First-principles data

When a neutral platinum vacancy (V_Pt) in Fe3CoPtNi3 (space group Fmmm, #69) (32-atom simulation cell) is calculated with BEEF-vdW, the density of states within about 0.4 eV of the Fermi level is 0.887 states/eV per atom, the spin polarisation near the Fermi level is -51.59 %, the net spin moment of the cell is 47.13 μB and the largest spin moment on one atom is 2.786 μB.

When Sr2Ca2MgAg (space group P-1) is calculated with r²SCAN, the density of states within about 0.4 eV of the Fermi level is 0.910 states/eV per atom.

When ordered YGa1.5Al1.5 (space group Pmmm, #47) is calculated with WC, the density of states within about 0.4 eV of the Fermi level is 0.353 states/eV per atom.

We ran r²SCAN on Sc substituting for Nb in NbS (space group P3m1) (1 in 18) and found that its density of states within about 0.4 eV of the Fermi level is 0.570 states/eV per atom.

We ran HSE06 on Ta12V (space group R-3m, #166) and found that its density of states within about 0.4 eV of the Fermi level is 0.628 states/eV per atom.

When a silver dopant on a tin site (Ag_Sn) in fluorite-type PtSn2 (1 out of 16) is calculated with r²SCAN, the density of states within about 0.4 eV of the Fermi level is 0.318 states/eV per atom.

When a neutral calcium vacancy (V_Ca) (site 1 of 2) in ordered CaAuAs0.5Sb0.5 (space group P3m1, #156) (24-atom simulation cell) is calculated with HSE06, the density of states within about 0.4 eV of the Fermi level is 0.192 states/eV per atom.

We ran HSE06 on neutral silicon on the germanium site (Si_Ge) (next to 4 Ge, 5 Pd and 1 Zr) in ZrPd3Ge3Si (space group Pm, #6) (32-atom simulation cell) and found that its density of states within about 0.4 eV of the Fermi level is 0.367 states/eV per atom.

When a lutetium dopant on a scandium site (Lu_Sc) (next to 8 Sc and 4 Zr) in MgSc4Zr (space group P4/mmm, #123) (1 out of 16) is calculated with AM05, the density of states within about 0.4 eV of the Fermi level is 1.496 states/eV per atom.

We ran r2SCAN+rVV10 on a platinum dopant on a nickel site (Pt_Ni) in Li2NiO6I (space group R3, #146) (1 out of 4) and found that its density of states within about 0.4 eV of the Fermi level is 0.312 states/eV per atom, its spin polarisation near the Fermi level is -21.63 %, its net spin moment of the cell is 7.677 μB and its largest spin moment on one atom is 1.834 μB.

When CrCo7 (space group Fm-3m) is calculated with PBEsol (remark: doubtful), the density of states within about 0.4 eV of the Fermi level is 1.317 states/eV per atom, the spin polarisation near the Fermi level is -37.84 % and the largest spin moment on one atom is 1.607 μB.

When neutral rhodium on the molybdenum site (Rh_Mo) in ordered W0.5Mo0.5Rh (space group Pmm2, #25) (32-atom simulation cell) is calculated with r2SCAN+rVV10+SOC, the density of states within about 0.4 eV of the Fermi level is 0.687 states/eV per atom.